First-principles data

1. hydroxylated α-cristobalite SiO$_{2}$(101) (single silanols, 4.9 OH/nm²), N atom (in a molecule with no bond to the surface; bonded to 2 C and Si; accepting an H bond from O) of intact adsorbed SiMe2(NMe2)2, adsorbed at a surface density of 0.61 × 10¹⁴ per cm²: r2SCAN+rVV10 d(N–C) 1.47 Å, d(N–Si) 1.79 Å, H···A hydrogen-bond length (accepted from O) 1.45 Å, height above the topmost non-hydrogen atom of the adsorbate-free surface 2.0 Å
2. HfO$_{2}$($\bar{1}$11) (monoclinic, hydroxylated, 2.3 terminal OH nm⁻² + 2.3 bridging OH nm⁻²), N atom (bonded to 2 C and Si; accepting an H bond from O) of intact adsorbed SiMe2(NMe2)2, adsorbed at a surface density of 0.76 × 10¹⁴ per cm²: r2SCAN+rVV10 d(N–C) 1.46 Å, d(N–Si) 1.74 Å, H···A hydrogen-bond length (accepted from O) 2.07 Å, height above the topmost non-hydrogen atom of the adsorbate-free surface 1.8 Å
3. Al$_{2}$O$_{3}$(0001) (α phase, clean surface), N atom (bonded to 2 C and Si, and to Al of the surface; one of 2 alike) of intact adsorbed SiH2(NEt2)2, adsorbed at a surface density of 0.73 × 10¹⁴ per cm²: r2SCAN+rVV10 (remark: partly dissociated, with a bond stretched by over 18%) d(N–C) 1.48 Å, d(N–Si) 2.04 Å, adsorbate–surface N–Al bond length 1.88 Å, height above the topmost non-hydrogen atom of the adsorbate-free surface 2.3 Å
4. bare W(110), N atom (in C6H15NSi; bonded to 2 C and Si, and to W of the surface) of reacted SiH3(NiPr2) (split into C6H16NSi (on W) and H (on W)), coverage 0.88 per nm²: r2SCAN+rVV10 (remark: other products may be lower) d(N–C) 1.51 Å, d(N–Si) 1.85 Å, adsorbate–surface N–W bond length 2.32 Å, height above the topmost non-hydrogen atom of the adsorbate-free surface 2.4 Å
5. bare Si(100), with buckled dimers (p(2×2)), N atom (bonded to 2 C and Si, and to Si of the surface) of intact adsorbed SiH3(NMe2), coverage 0.85 per nm²: r2SCAN+rVV10 (remark: at best metastable, as a reacted form is lower) d(N–C) 1.49 Å, d(N–Si) 1.88 Å, adsorbate–surface N–Si bond length 1.94 Å, height above the topmost non-hydrogen atom of the adsorbate-free surface 1.5 Å
6. clean (100) surface of TiN, N atom (bonded to 2 C and Zr, and to Ti of the surface; one of 3 alike) of intact adsorbed Zr(NMe2)4, adsorbed at a surface density of 0.86 × 10¹⁴ per cm²: r2SCAN+rVV10 d(N–C) 1.46 Å, d(N–Zr) 2.21 Å, adsorbate–surface N–Ti bond length 2.28 Å, height above the topmost non-hydrogen atom of the adsorbate-free surface 2.3 Å
7. bare NiAl(110), N atom (bonded to 2 C and Si, and to Al of the surface) of intact adsorbed SiH3(NEt2), coverage 1.08 per nm²: r2SCAN+rVV10 d(N–C) 1.49 Å, d(N–Si) 1.83 Å, adsorbate–surface N–Al bond length 2.16 Å, height above the topmost non-hydrogen atom of the adsorbate-free surface 2.3 Å
8. 4H-SiC(0001), with one OH on each top Si atom, N atom (in C8H25HfN4; bonded to 2 C and Hf) of reacted Hf(NMe2)4 (turned into C8H25HfN4 (with H from the slab, on O)), coverage 1.02 per nm²: r2SCAN+rVV10 (remark: an idealized termination; other products may be lower) d(N–C) 1.45 Å, d(N–Hf) 2.11 Å, height above the topmost non-hydrogen atom of the adsorbate-free surface 4.4 Å
9. adsorbate-free CoSi$_{2}$(111) cut to expose an intact Si-Co-Si sandwich layer, N atom (in C2H6N; bonded to 2 C, and to Si of the surface) of reacted Sn(NMe2)4 (split into C6H18N3Sn (on Co and Si) and C2H6N (on Si)), adsorbed at a surface density of 0.91 × 10¹⁴ per cm²: r2SCAN+rVV10 (remark: other products may be lower) d(N–C) 1.45 Å, adsorbate–surface N–Si bond length 1.75 Å, height above the topmost non-hydrogen atom of the adsorbate-free surface 1.8 Å
10. amorphous InGaZnO$_{4}$ with 6.9 OH groups/nm², N atom (bonded to 2 C, and to Zn of the surface) of intact adsorbed pyridine, adsorbed at a surface density of 0.86 × 10¹⁴ per cm²: r2SCAN+rVV10 (remark: one small patch, and a learned potential made the glass; the surface is metastable, as it has a lower form; a bond of the surface opens) d(N–C) 1.34 Å, adsorbate–surface N–Zn bond length 2.08 Å, height above the topmost non-hydrogen atom of the adsorbate-free surface 0.3 Å
11. adsorbate-free Ir (111) facet, N atom (bonded to 2 C, and to Ir of the surface) of intact adsorbed pyridine, adsorbed at a surface density of 0.98 × 10¹⁴ per cm²: r2SCAN+rVV10 d(N–C) 1.40 Å, adsorbate–surface N–Ir bond length 2.14 Å, height above the topmost non-hydrogen atom of the adsorbate-free surface 2.1 Å
12. p(2×1)-O/Mo(110) (0.5 ML, threefold hollow), N atom (bonded to 2 C and Si) of intact adsorbed SiH3(NiPr2), adsorbed at a surface density of 0.89 × 10¹⁴ per cm²: r2SCAN+rVV10 (remark: at best metastable, as a reacted form is lower) d(N–C) 1.48 Å, d(N–Si) 1.69 Å, height above the topmost non-hydrogen atom of the adsorbate-free surface 3.2 Å
13. 1 ML H(fcc)/Ru(0001), N atom (bonded to C and N, and to Ru of the surface) of intact adsorbed 1,2,4-triazole, adsorbed at a surface density of 0.99 × 10¹⁴ per cm²: r2SCAN+rVV10 d(N–C) 1.33 Å, N-N bond distance 1.35 Å, adsorbate–surface N–Ru bond length 2.36 Å, height above the topmost non-hydrogen atom of the adsorbate-free surface 2.5 Å